Computed values

We ran RPBE on rescaled r2SCAN geometries on a freestanding 0.47-nm-diameter nanowire oriented along the [100] direction of Ni2Si (space group Pnma) (periodic Ni5Si3 cell of 8 atoms, current parallel to the wire, at 300 K) (remark: not checked against measurements; functionals differ widely on its moments) and found that its ballistic conductance at E − EF = -0.2 eV is 2.14 G₀, its ballistic conductance at E − EF = -0.1 eV is 1.72 G₀, its ballistic conductance at E − EF = +0.1 eV is 1.71 G₀ and its ballistic conductance at E − EF = +0.2 eV is 1.88 G₀. We ran DFT (r2SCAN) on interstitial Br in RuSi (space group Pm-3m) (under 1 bar of Br2, if no compound forms) (remark: not checked against measurements; the small cell strains the interstitial, raising its energy) and found that its base-10 logarithm of the solid solubility of bromine at 100 °C in atoms per matrix atom is -152.2, its base-10 logarithm of the solid solubility of bromine at 400 °C in atoms per matrix atom is -86.3 and its base-10 logarithm of the solid solubility of bromine at 800 °C in atoms per matrix atom is -55.5.